According to vdW-DF-cx, KTe6Th2 (space group #139) has a magnetic moment per atom of 0.00 μ_B/atom.
According to r²SCAN, GdOs4Sb12 (space group #204) (remark: the magnetic order is undecided) has a magnetic moment per atom of 0.39 μ_B/atom.
According to r²SCAN, AuSb9 (space group #160) has a magnetic moment per atom of 0.00 μ_B/atom.
According to r2SCAN+rVV10, TlTe (space group Fm-3m) has a magnetic moment per atom of 0.00 μ_B/atom.
According to r²SCAN, ordered Hf0.5Ti0.5Os (space group #225) has a magnetic moment per atom of 0.00 μ_B/atom.
At the r2SCAN+U level, rhombohedral perovskite lanthanum cobalt oxide shows a magnetic moment per atom of 0.00 μ_B/atom. Experiment gives LaCoO3 (phase not stated) a saturation moment per atom of 0.14 μB (film, 10 K, epitaxially strained on LSAT(111)).
According to r2SCAN+D4, HfTe (space group #187) has a magnetic moment per atom of 0.00 μ_B/atom.
According to r2SCAN+rVV10, FHfN (space group #166) has a magnetic moment per atom of 0.00 μ_B/atom.